With transition-state theory on rev-vdW-DF2//r2SCAN+rVV10, we obtain for the reaction O-[C3H9Si]* + Hf(OiPr)4 → O-Hf(OiPr)3* + [C3H9Si]OiPr (Hf(OiPr)4 = tetraisopropoxohafnium) at a full inhibitor layer of (dimethylamino)trimethylsilane (bound by SiMe3(NMe2) + H* → SiC3H9* + C2H7N; 2.8 per nm²) on OH-terminated amorphous SiO₂ (4.1 OH nm⁻²) (1.45 nm² periodic slab, gas held at 10 Pa) (remark: not checked against measurements; an unconfirmed saddle; one patch of a glass that a learned potential made; the slab has a lower form; with estimated vibrations) a log10(k/s⁻¹) from the adsorbed state at 250 °C of -12.4.

Calculations on the reaction N-H* + MoCl5 → N-MoCl4* + HCl at a full inhibitor layer of acetylacetone (enol) (bound by Hacac + NH2* → C5H7O2* + NH3; 3.4 per nm²) on amorphous Si3N4 with 4.3 NH2 and 4.3 NH per nm² (1.16 nm² cell, gas at 10 Pa) with transition-state theory on rev-vdW-DF2//r2SCAN+rVV10 (remark: not checked against measurements; from a constrained structure, not a true saddle; its edge-sharing tetrahedra may be unusually reactive; one patch of a glass that a learned potential made; the slab has a lower form; with estimated vibrations) yield a log10(k/s⁻¹) from the adsorbed state at 400 °C of -33.9.